rock-salt NaF [Fm-3m], holes
functional: r²SCAN + SOC
remark: The holes are so heavy that they may hop rather than move in bands, which the calculation assumes
peak τ-scaled power factor σS²/τ at 300 K: 18 ×10¹⁰ W/(m K² s)
peak τ-scaled power factor σS²/τ at 600 K: 35 ×10¹⁰ W/(m K² s)
peak τ-scaled power factor σS²/τ at 900 K: 44 ×10¹⁰ W/(m K² s)

BaHfSi3O9 [P-6c2], holes
functional: r²SCAN + SOC
peak τ-scaled power factor σS²/τ at 300 K: 12 ×10¹⁰ W/(m K² s)
peak τ-scaled power factor σS²/τ at 600 K: 23 ×10¹⁰ W/(m K² s)
peak τ-scaled power factor σS²/τ at 900 K: 27 ×10¹⁰ W/(m K² s)

orthorhombic BaMgSb$_2$Sr [Cmc2$_1$], positive charge carriers (holes)
functional: r²SCAN + SOC
remark: The undoped crystal's own electrons and holes change the coefficient by 10 μV/K or more up to 10¹⁸ per cm³ at 900 K, and the second set's often at heavier doping and lower temperature too. Those values hang on the gap, and on giving electrons and holes the same relaxation time. r2SCAN usually makes a gap too narrow. HSE06 gives these bands a gap of 0.87 eV
peak τ-scaled power factor σS²/τ at 300 K under the constraint abs(S) ≥ 100 μV K⁻¹: 3.1 ×10¹⁰ W/(m K² s)

tetragonal CaLaNO [P4/mmm], positive charge carriers (holes)
functional: r²SCAN + SOC
remark: The undoped crystal's own electrons and holes change the coefficient by 10 μV/K or more up to 10¹⁹ per cm³ at 600 K and up to 10²⁰ at 900 K, and the second set's often at heavier doping and lower temperature too. Those values, of which some even have their sign reversed, hang on the gap, and on giving electrons and holes the same relaxation time. r2SCAN usually makes a gap too narrow. HSE06 gives these bands a gap of 0.90 eV
peak τ-scaled power factor σS²/τ at 300 K: 6.6 ×10¹⁰ W/(m K² s)
peak τ-scaled power factor σS²/τ at 600 K: 27 ×10¹⁰ W/(m K² s)
peak τ-scaled power factor σS²/τ at 900 K: 57 ×10¹⁰ W/(m K² s)